Within DFT-PBEsol, hexagonal VFeBi in No. 194 (remark: doubtful) is found to have a magnetic moment per atom of 0.49 μB/atom.
monoclinic NiCo5 in No. 10 was studied in BEEF-vdW, where its magnetic moment per atom equals 1.47 μB/atom.
Within DFT-r2SCAN, BaIrF6 in R-3m (+1.5% biaxial strain in the (11-20) plane, other dimensions held) is found to have a magnetic moment per atom of 0.12 μB/atom.
Within PBEsol+SOC, trigonal Mn5Hg3S8 in No. 156 (remark: not the ground state) is found to have a magnetic moment per atom of 1.56 μB/atom.
rhombohedral NaRhF6 in No. 148 ((0001) biaxial strain, ε = -2.4%) was studied in DFT-PBEsol, where its magnetic moment per atom equals 0.25 μB/atom.
tetragonal Fe6ZnSi in No. 123 was studied in DFT (LDA) (remark: doubtful: it relaxed to a cell whose proportions differ from the given one's by over 8%), where its magnetic moment per atom equals 0.81 μB/atom.
Within HSE06+D3(BJ), rhombohedral ordered VSe0.25S1.75 in No. 160 is found to have a magnetic moment per atom of 0.33 μB/atom.
cubic manganese aluminum in No. 221 was studied in optPBE-vdW, where its magnetic moment per atom equals 0.93 μB/atom.
When unstrained Co2FeGa (Heusler) is measured, the saturation moment per atom is 1.26 μB. tetragonal Co2FeGa in No. 123 (constrained to the Co2FeAl lattice) was studied in r²SCAN+SOC, where its magnetic moment per atom equals 1.28 μB/atom.
Within DFT-r2SCAN, cubic chromium diselenide in No. 205 is found to have a magnetic moment per atom of 0.72 μB/atom.
tetragonal CrMn2Ni in No. 123 (uniaxial strain ∥ [100]: +0.75%) was studied in DFT (LDA) (remark: doubtful), where its magnetic moment per atom equals 1.14 μB/atom.
Experiment gives Fe3Ge (Pm-3m) a saturation moment per atom of 1.65 μB (cubic). Within DFT-r2SCAN, L12 Fe3Ge is found to have a magnetic moment per atom of 1.96 μB/atom.
Within DFT (LDA), tetragonal Mn2VAl3 in No. 123 is found to have a magnetic moment per atom of 0.78 μB/atom.
AgMnInTe3 in P1 (-3% biaxial strain in the (100) plane) was studied in DFT-PBEsol, where its magnetic moment per atom equals 0.00 μB/atom.
trigonal MnAl2Pd9 in No. 164 was studied in BEEF-vdW, where its magnetic moment per atom equals 0.37 μB/atom.
Within DFT-PBEsol, BaIrSiO6 in P312 is found to have a magnetic moment per atom of 0.14 μB/atom.